Calculated properties

Compound & Symmetry & Case & Method & Remark & Result \\
\hline
an extra Mo atom in amorphous GeSe & - & charge +5, Fermi level at mid-gap, mean over cells' lowest sites & r2SCAN+rVV10 on r2SCAN geometries & not checked against measurements; a learned potential made the glass & formation energy in the Mo-rich limit (bulk Mo reference) 2.57 eV; E$_{sol}$ vs. isolated Mo atom -3.42 eV \\
cubic HfN & Fm-3m, #225 & vacancy-assisted yttrium migration, replacing hafnium, with a hafnium-site vacancy as its partner & r²SCAN & - & Bader atomic charge of yttrium in the transition-state configuration 1.78 e; Y magnetic moment at the saddle point 0 Bohr magnetons; transition-state relaxation volume 9.8 Å³; shortest Y-N interatomic distance at the saddle point 2.30 Å \\
second transition state in Si-O bond breaking of Si(OSiH$_{3}$)F$_{2}$-OSiH$_{3}$ (a SiO$_{2}$ cluster) by H$_{3}$O⁺-driven acid hydrolysis in water & - & 2 further explicit waters, etchant at 1 mol/L, associative path; at this point: H transfer & ωB97M-V/SMD//B3LYP-D4 & - & Si(central)–O(leaving) Wiberg index 0.73; central Si atomic charge (IAO) 2.00 e; q$_{IAO}$(leaving O) -1.02 e \\
hexagonal Co & P6$_{3}$/mmc, #194 & (0 1 -1 10) free surface, off-cut from (0001), not reconstructed & GGA-PBEsol & not checked against measurements & work function 4.84 eV \\
Si2N2O & Cmc21 & Cr on Si's site, net spin 2 μB at charge 0 and 3 μB at charge -1 & DD-r2SCAN & such values missed their lab check & luminescence band width at 0 K for capture of an electron by the defect with charge 0 0.64 eV; full width at half maximum of the emission band at 0 K for hole capture at charge -1 0.64 eV \\
splitting of surface-bound Ta(CH$_{3}$O)$_{2}$(NH$_{2}$) into surface-bound Ta(CH$_{3}$O)$_{2}$ and NH$_{2}$ on the nitrogen-terminated (10-11) face of the epsilon phase of TaN & - & - & rev-vdW-DF2 & this method puts whole depositions too far uphill & ΔE$_{rxn}$ (species adsorbed separately) -0.45 eV \\
(0001) surface of β-Si$_{3}$N$_{4}$ bearing 6.0 NH$_{2}$ and 6.0 NH per square nanometer & - & band of the scissor of NH2 bonded to Si (one mode per cell) at the reacting site after the step N-HfCl2(NH2)* + NH3 → N-HfCl(NH2)2* + HCl (earlier: HfCl4 binds at N-H and loses Cl as HCl, then NH3 replaces the grafted group's Cl with NH2, releasing HCl), cell area 1.5 nm² & r2SCAN+rVV10 & such values missed their lab check in r2SCAN+rVV10; the product may have lower forms & harmonic wavenumber 1601 cm⁻¹; harmonic wavenumber with deuterium substituted for hydrogen 1186 cm⁻¹ \\
short-circuited NbN(111)/Pca2_1-Hf$_{0.5}$Zr$_{0.5}$O$_{2}$(001)/NbN(111) heterostructure with each electrode terminated by its Nb plane & - & 8 cation planes thick, ordered alloy, rock-salt NbN strained to fit the film, abrupt single-domain model, polarization counted from cubic fluorite, polarized from bottom to top, with one O moved from the film's outermost layer into the electrode at the bottom interface, one per 79 Å², neutral cell & PBEsol on r2SCAN+rVV10 geometries & the same calculation in r2SCAN+rVV10 missed its lab check; an electrode reconstructed; the defect may be spread over several sites & reaction energy for oxygen transfer from the film into the electrode 0.58 eV \\
Be-doped Si$_{3}$Ge (P-4m2, 2.08% of Si sites substituted, 7.5×10²⁰ cm⁻³) & - & ordered alloy host, neutral periodic dopants, site surrounded by 2 Si and 2 Ge, undoped r2SCAN lattice kept, Wyckoff site symmetry mm2, no SOC & TASK on r2SCAN geometries & not checked against measurements; another form is close in energy, and other methods may prefer it & VBM position above E$_{F}$ in the charged, jellium-compensated undoped cell with the same hole count 0.477 eV \\
gas-phase dissociative electron attachment e⁻ + YCl3(NCMe) → YCl2(NCMe)⁻ (rearranged) + Cl & - & NCMe: acetonitrile & CCSD(T)//ωB97X-D3(BJ) & not checked against measurements & 0 K thermochemical limit for the reaction 1.67 eV \\
α-cristobalite SiO2(101) with 4.9 single silanols per nm² & - & etch step (*NH)Si(CH3)3 + HF(g) → *NH2 + SiF(CH3)3(g) (HF breaking the last Si-N back bond), 1.63 nm² cell & r2SCAN+rVV10 & - & calculated energy gap E$_{g}$ of the thin slab with its surface states prior to the reaction 5.41 eV; calculated thin-slab band gap including surface states after the reaction step and removal of any gaseous product 6.05 eV \\
O_i near the SiO$_{2}$/4H-SiC(11-20) interface & - & interface 1, 1.7 Å into a-SiO$_{2}$, charge 0: bonded to 1 O + 1 Si, charge -2: bonded to 2 Si & HSE & one site in one model; shallow levels aren't counted; its rebonding leaves an atom further out short of a bond; its depth differs with its charge & stable charge state at the VBM of 4H-SiC 0.00 e; stable charge state at the CBM of 4H-SiC -2 e \\
•Ga≡N3 defect near the interface of SiO$_{2}$ on polar-face GaN & - & 0.7 Å into the GaN from interface 1, the Ga face, (0001), of GaN against SiO2, total charge 0, reaction: Ga• + NH3 → Ga-NH2 + H & r²SCAN & one path at one site in one model; the released atom ends up bonded, not free; only one step of a longer route, starting from an intermediate; not checked against measurements & initial-state energy relative to the isolated neutral dangling bond and gas-phase NH$_{3}$ -1.40 eV; apparent reaction barrier measured from the isolated neutral dangling bond and gaseous NH$_{3}$ 0.00 eV; final-state energy on the reaction path, measured from the unreacted neutral dangling bond and isolated NH$_{3}$ -0.32 eV \\
Zn diffusion in bulk bcc Mo & - & - & r²SCAN & this method missed its lab check & E$_{a}$ (diffusion, incl. any defect formation) 4.35 eV \\
α-Al2O3 & R-3c & Cr on Al's site, charge -1, spin 2, about C1 symmetry, nucleus: O with 3 Al at 1.81 to 1.93 Å and 1 Cr at 2.17 Å, 2.17 Å from the atom with the most spin & HSE & - & integrated p spin density inside the atomic PAW sphere 0.015 electrons \\
oxygen interstitial in low-density a-InGaZnO$_{4}$ with a density of 5.53 g cm⁻³ & - & averaged over sites & HSE06 + transition-state theory with r2SCAN prefactors & a learned potential made the glass; not checked against measurements; it may sooner change its charge at most sites; a lower hop is often missed & log10 of the lowest-barrier hop rate per second, charge 0, O-O bond passing to another pair of O, at 100 °C -7.5; log10 of the lowest-barrier hop rate per second, charge 0, O-O bond passing to another pair of O, at 250 °C -1.6; log10 of the lowest-barrier hop rate per second, charge 0, O-O bond passing to another pair of O, at 400 °C 1.7 \\
clean m-HfO$_{2}$(001) & - & surface Hf atom (bonded to 5 O, and to Cl of the adsorbate; 0.9 Å below the adsorbate-free surface's top heavy atom; Hf-O 1.97 to 2.45 Å, Hf-adsorbate Cl 2.76 Å; one of 2 alike) beside reacted Si2Cl6 (split into Cl4Si2 (on O) and 2 × Cl (on Hf)), adsorbate coverage of 0.95 per nm² & r2SCAN ΔSCF on r2SCAN+rVV10 geometries & its lab check passed, but had no case like this; the surface is metastable, as it has a lower form; other products may be lower; less sure for a transition metal in a compound & hafnium 4f7/2 core-electron binding energy shift (ΔCEBE) from the same level in the substrate -0.30 eV; Hf 4f7/2 CLS in the initial-state approximation, relative to the substrate peak -0.44 eV; final-state relaxation term in BE(Hf 4f7/2) − BE(substrate Hf 4f7/2) 0.14 eV \\
hydroxylated wurtzite ZnO (0001) bearing 5.6 bridging OH/nm² & - & reaction O-H* + O-ZnMe* → (O)2Zn* + CH4 (later ligand exchange; following O-H* + ZnMe2 → O-ZnMe* + CH4; the grafted Zn is bonded to one O and one OH of the surface), 1.08 nm² supercell & r2SCAN+rVV10 & may be largely strain; the polar slab has an unscreened field & zero-point correction to the reaction energy to the separated products -0.02 eV \\
Ge(100)-(2×1) with the dangling bond of each dimer atom saturated by H & - & band of the symmetric N-C stretch of CH3 bonded to N (3 modes per cell) at the reacting site after the step Ge-H* + Hf(NMe2)4 → Ge-Hf(NMe2)3* + HNMe2, cell area 1.3 nm² & rev-vdW-DF2 & not checked against measurements; the product may have lower forms & integrated IR absorption intensity per cell, polarised along the surface normal 17 km/mol \\
monoclinic ZrO2 & P21/c & Au on Zr's site, net spin 0 μB at charge +1 and 1 μB at charge 0 & HISS & one charge is never the lowest (negative U); such values missed their lab check & Franck–Condon energy E$_{FC}$ in final charge state 0, from the ground-state geometry of initial charge state +1 2.89 eV \\
Si-for-Co substitution at the CSL interface of B20 CoSi(001) and TiN(111) (Ti-terminated) & - & one antisite in an interface area of 1.15 nm², surface-cell ratio 6:15, relative rotation 0°, mismatch accommodated in TiN (1.5%, -2.4%) & r²SCAN & this method missed its lab check; an idealized interface, with no sites tried inside the TiN; r2SCAN probably overstates its magnetism; the host has moments that may be an artifact; the interface was relaxed in a higher electronic state; the conductor would break within itself first & work-of-separation change per antisite atom, Rice–Wang, TiN fracture surface (embrittling if negative) -0.61 eV; change in the work of separation per unit area for an antisite atom on the TiN fracture surface -0.08 J/m2 \\
amorphous In-Zn oxide (In:Zn = 1:3) & - & mean spectrum of 8 random O atoms, defect-free, quenched sample 6, 1 eV broadening, energy scale calibrated to ZnO's measured peak & r2SCAN with half a core hole & not checked against measurements; a learned potential made the glass & oxygen K-edge photoabsorption cross section at peak 1 of 2 0.97 Mb; absolute height of the 2nd of 2 peaks in the oxygen K-edge absorption spectrum 1.04 Mb \\
h-BN & P6$_{3}$/mmc, #194 & Mg$_{B}$–O$_{N}$ pair, at the measured lattice, charge +1, spin 1/2, about Cs symmetry, nucleus: N with 3 B at 1.44 to 1.45 Å, 2.43 Å from the atom with the most spin, mean of 2 alike, the lower in isotropic coupling's size of 2 such & HSE & - & smallest-magnitude principal value of the ¹⁴N hyperfine tensor 3.19 MHz; ¹⁴N principal hyperfine coupling constant (middle by magnitude) 3.35 MHz; A(¹⁴N) principal value (largest in magnitude) 8.48 MHz; core-polarization contribution to the ¹⁴N isotropic hyperfine coupling constant -1.61 MHz \\
Σ9 (114) twin boundary in B20 CoSi & - & - & r²SCAN & not checked against measurements & interfacial energy of the grain boundary 1.474 J/m2; area-normalised excess volume 0.28 Å \\
4H-SiC & P63mc & F on C's site next to Ti on Si's site, 4H polytype, charge +3, on the C site with 4 Si at 1.88 to 1.90 Å and the Si site with 4 C at 1.88 to 1.89 Å, atom: F with 3 Si at 1.92 to 2.36 Å and 1 Ti at 2.02 Å, part of the defect & r²SCAN & - & net Bader charge on F in the ground state -0.89 e \\
Ni2Al3 & P-3m1 & Hf on Ni's site & r²SCAN & not checked against measurements; may not be converged with the cell's size & dissolution energy of Hf with elemental bulk Hf and Ni as reference states 4.09 eV \\
Sn replacing Zn near the interface of an amorphous Al$_{2}$O$_{3}$ layer on amorphous InGaZn$_{4}$O$_{7}$ & - & d = 1.4 Å from interface 2 into a-InGaZn$_{4}$O$_{7}$, local coordination 4 × O & r²SCAN & one site in one model; a metastable level in HSE06; the glass itself may hold the carrier; the same calculation in HSE06 missed its lab check & (+1/0) charge transition level above the a-InGaZn$_{4}$O$_{7}$ VBM 0.90 eV \\
the gas-phase protolysis SiH3N(CH3)2 + CH3CH(CH3)OH → SiH3OCH(CH3)2 + HN(CH3)2 & - & - & ωB97X-D3(BJ) & - & entropy change from separated reactants to the transition state on the singlet potential energy surface at 298 K and 1 bar -188.8 J/(mol K); ZPVE term in the enthalpy barrier for the singlet channel with respect to infinitely separated reactants -2.3 kJ mol⁻¹ \\
clean Si0.5Ge0.5(001)-2×1, strained to the lattice of Si (−2.0%) & - & reaction PH3(g) → PH2* + H* (dissociative adsorption; PH2 goes to the Si atom and H to the Ge atom) at the two atoms of one dimer (bare Si and bare Ge), 2.36 nm² cell & rev-vdW-DF2//r2SCAN+rVV10 & r2SCAN+rVV10 missed its lab check on barriers; one random arrangement of the alloy & barrier height referenced to the adsorbed state 0.87 eV; transition state energy with respect to the isolated reactants -0.19 eV; activation energy of the reverse reaction 1.31 eV \\
IrAl/ZrO$_{2}$/IrAl capacitor (polar Pca2_1 (001) film, (110) electrodes, short-circuited) & - & 8-cation-layer monodomain film, abrupt interfaces, CsCl-type IrAl electrodes strained to match, cubic fluorite as the polarization reference & LDA on r2SCAN+rVV10 geometries & the same calculation in r2SCAN+rVV10 missed its lab check; includes any change in the interface's bonding & electron barrier change ΔΦ$_{n}$ upon polarization switching (away from the electrode minus toward it) -0.38 eV \\
hexagonal NbSi$_{2}$ & P6$_{2}$22, #180 & C40-type, [10-10] tensile loading, transverse and shear stresses relaxed & r²SCAN & - & frequency of the softest non-translational phonon mode in a small supercell under 15% tensile strain (negative values denote imaginary modes) 2.71 THz \\
a-SiOC (9 at.% C, H-free, Si$_{42}$C$_{10}$O$_{64}$ supercell) & - & reaction Si-C + H2S → Si-SH + H-C of one molecule with one Si-C bond, Si–C 1.88 Å, one bond taken as typical, target Si linked to 2 O and 2 C, outgoing C linked to 4 Si at 87°/109°/139° to the bond & PBE0-D3(BJ) on r2SCAN+rVV10 geometries & the same calculation in r2SCAN+rVV10 missed its lab check on reaction energies; the glass is a bond-switching model & product-state energy with the free molecule plus empty glass as the zero of energy (negative = more stable) 1.20 eV \\